DFT results

amorphous Ga-Zn oxide (Ga:Zn = 5:1), Ga atom (bonded to 4 O and 1 H; to 4 O without the defect; 1.87 Å from the defect) at interstitial H (charge -1; as H on metal; nearest metals Ga at 1.7 Å, Ga at 1.9 Å, Ga at 2.7 Å, Ga at 3.3 Å and Ga at 3.4 Å) | r2SCAN (remark: not checked against measurements; a learned potential made the glass; usually not the lowest form at this charge; without the cell's charged background, about 0.2 eV higher per unit of positive charge; with the core hole its sign may differ) | initial-state Ga 1s binding-energy shift (relative to its element's mean in the defect-free film): -0.04 eV | initial-state Ga 1s binding-energy shift (relative to the same atom without the defect): -0.09 eV
Al7BN8 (space group Cm), Si_i, alloy with an ordered atomic arrangement | r2SCAN with HSE06 band edges (remark: a lower state may be missing; the host's gap may be too narrow) | transition level above valence band (0/-1): 3.86 eV | transition level below conduction band (0/-1): 1.23 eV | transition level above valence band (-1/-2): 4.54 eV | transition level below conduction band (-1/-2): 0.54 eV
coherently strained Si0.5Ge0.5 on (001) silicon, Ge atom (bonded to 3 Si at 2.40 to 2.55 Å; 2.1 Å from the defect's centre; 7.7 Å into the Si0.5Ge0.5 from the other interface) at a Si vacancy (charge 0; 7.7 Å into the Si0.5Ge0.5 from the interface) in a stack | PBEsol ΔSCF on HSE06 geometries (remark: atoms' shifts narrowly missed their lab check; one small model of the interface) | core-level Ge 2p binding-energy shift (relative to the mean line inside the Si0.5Ge0.5 without the defect): -0.23 eV | initial-state part of the Ge 2p shift (relative to the mean line inside the Si0.5Ge0.5 without the defect): -0.01 eV | final-state (screening) part of the Ge 2p shift (relative to the mean line inside the Si0.5Ge0.5 without the defect): -0.22 eV
amorphous InZnO_x (In/Zn = 2/1), In atom (bonded to 5 O; to 6 O without the defect; 2.59 Å from the defect) at an O vacancy holding two H (charge +2; as one H on metal and a hydroxyl; the missing O was bonded to 2 In and 2 Zn; nearest metals Zn at 2.2 Å, In at 2.2 Å, Zn at 2.3 Å, In at 2.6 Å and In at 2.9 Å) | LAK on r2SCAN geometries (remark: such values missed their lab check, which had only other elements; a learned potential made the glass; includes a lasting rearrangement of the glass; the sign means little, as η is near 1) | quadrupole coupling C_Q of ¹¹⁵In: -238 MHz